an isolated pair of neutral Se and Ba atoms, lowest electronic state found, positive if the Ba end is positive by scalar-relativistic r2SCAN -> dipole moment function μ(R) at R = 0.3 Å -1.80 D, dipole moment function μ(R) at R = 0.35 Å -2.22 D, dipole moment function μ(R) at R = 0.4 Å -0.55 D, dipole moment function μ(R) at R = 0.45 Å -1.74 D, dipole moment function μ(R) at R = 0.5 Å -0.10 D, dipole moment function μ(R) at R = 0.6 Å 0.51 D
gaseous TeBr2 by PBE0-D3(BJ) -> electric dipole moment 1.34 D, energy of the highest occupied molecular orbital -6.53 eV, computed HOMO–LUMO gap 3.63 eV, zero point energy 3.7 kJ/mol, absolute entropy at 298 K (standard state) 325 J/(mol K), harmonic frequency of the strongest IR band 263 1/cm
gaseous Mo(CO)3(CNMe), name: tricarbonyl(methyl isocyanide)molybdenum by ωB97M-V without VV10//ωB97X-D3(BJ) -> electric dipole moment 8.29 D
gaseous Si(OSiH3)3(OOSiCl2(CH2CH2CH3)) by ωB97X-D3(BJ) -> electric dipole moment 1.32 D
single gas-phase pair of neutral Te and Ba atoms, lowest electronic state found, positive when Ba carries the partial positive charge by scalar-relativistic r2SCAN -> dipole moment function μ(R) at R = 0.35 Å 1.15 D, dipole moment function μ(R) at R = 0.4 Å 0.73 D, dipole moment function μ(R) at R = 0.45 Å 0.84 D, dipole moment function μ(R) at R = 0.5 Å -0.20 D, dipole moment function μ(R) at R = 0.6 Å 1.16 D, dipole moment function μ(R) at R = 0.7 Å -0.17 D
gaseous Al3(C4H9O)3Cl6 (C4H9O has SMILES CCCC[O-]), from the crystal with space group P-1, 4 formula units per primitive cell, an ordered model of a disordered crystal by rev-vdW-DF2 -> electric dipole moment 2.31 D, mean r(Al–Cl) 2.114 angstrom, mean r(Al–O) 1.830 angstrom
gaseous SiCl3NHN(CH3)2 by ωB97X-D3(BJ) -> electric dipole moment 3.40 D
an isolated pair of neutral Ca and Cd atoms, lowest electronic state found, positive if the Cd end is positive by scalar-relativistic r2SCAN -> dipole moment function μ(R) at R = 3.25 Å 0.18 D